Calculated properties

With LDA, we obtain for Co2GaSn in P4/mmm (under 3 GPa pressure) (remark: doubtful: the average over energy may be far from the value at the Fermi level itself, and can even change the other way) an electronic density of states near the Fermi level (within about 0.2 eV) of 0.461 states/eV per atom and an electron spin polarization in an energy window around E_F of 10.54 %. With MS2, we obtain for ordered Hf0.25Ti0.75Si in Pm (-4.5% biaxial strain parallel to (001)) an electronic density of states near the Fermi level (within about 0.2 eV) of 0.307 states/eV per atom. Calculations on MgRuAs2 in R3m with PW91 yield an electronic density of states near the Fermi level (within about 0.2 eV) of 0.920 states/eV per atom and an average band velocity magnitude at E_F of 3.276 10⁵ m/s. With PBEsol, we obtain for Cr4ZnSiC2 in P-6m2 (+1.6% biaxial strain in (0001), no Poisson relaxation) an electronic density of states near the Fermi level (within about 0.2 eV) of 0.735 states/eV per atom, a strain energy of 6.757 meV/atom and a mean biaxial stress (tension positive) of 7.047 GPa. With PBEsol, we obtain for Co2Pd2GeSi3 in Pm an electronic density of states near the Fermi level (within about 0.2 eV) of 0.318 states/eV per atom. With LDA (VWN), we obtain for CuSn3O4 in P4mm an electronic density of states near the Fermi level (within about 0.2 eV) of 0.217 states/eV per atom. With rev-vdW-DF2, we obtain for GeSn2C2 in R3m an electronic density of states near the Fermi level (within about 0.2 eV) of 0.218 states/eV per atom. With PBEsol, we obtain for NiSi2 in Fm-3m an electronic density of states near the Fermi level (within about 0.2 eV) of 0.298 states/eV per atom and an average band velocity magnitude at E_F of 6.648 10⁵ m/s. Calculations on MnPtTe2 in Pmma (uniaxially strained by -1% along [100]) with PBE yield an electronic density of states near the Fermi level (within about 0.2 eV) of 0.722 states/eV per atom, an electron spin polarization in an energy window around E_F of -14.98 % and a maximum local spin moment of 2.957 μB. With vdW-DF-cx, we obtain for W2MoCrN4 in P-3m1 (uniaxially strained by -3% along [0001]) (remark: doubtful: the average over energy may be far from the value at the Fermi level itself, and can even change the other way) an electronic density of states near the Fermi level (within about 0.2 eV) of 0.448 states/eV per atom. With PBEsol, we obtain for titanium monosilicide (TiSi) in Cmmm (+2.25% biaxial strain parallel to (001)) an electronic density of states near the Fermi level (within about 0.2 eV) of 0.576 states/eV per atom, a strain energy of 9.608 meV/atom and a mean biaxial stress (tension positive) of 4.581 GPa. Calculations on PtCoOSe in R3m (uniaxially strained by -1.5% along [11-20]) with PBE (remark: doubtful) yield an electronic density of states near the Fermi level (within about 0.2 eV) of 0.456 states/eV per atom. With LDA, we obtain for TaWCo6 in P4/mmm an electronic density of states near the Fermi level (within about 0.2 eV) of 0.929 states/eV per atom and a maximum local spin moment of 0.000 μB. Calculations on TaNb2WRu2 in P4mm with LDA yield an electronic density of states near the Fermi level (within about 0.2 eV) of 0.802 states/eV per atom. Calculations on Co3Fe in Pm-3m with PBE yield an electronic density of states near the Fermi level (within about 0.2 eV) of 1.102 states/eV per atom, an average band velocity magnitude at E_F of 3.163 10⁵ m/s, an electron spin polarization in an energy window around E_F of -49.01 % and a maximum local spin moment of 2.498 μB. Calculations on PdPtGe in Amm2 with PBE yield an electronic density of states near the Fermi level (within about 0.2 eV) of 0.240 states/eV per atom.